Simulation summary

## ordered GaAs0.75P0.25 [P-43m]
GGA-PBE results
bulk modulus B: 65 GPa

## Cu5Ni2 [R-3m]
EAM (force field) results
bulk modulus B: 148 GPa

## RuBiO3 [R3c]
SevenNet-0 (machine-learned potential) results
remark: doubtful: it relaxed to a cell whose proportions differ from the given one's by over 8%
bulk modulus B: 115 GPa

## Mg6SiSnGe [Imm2]
PBE+D3(BJ) results
bulk modulus B: 55 GPa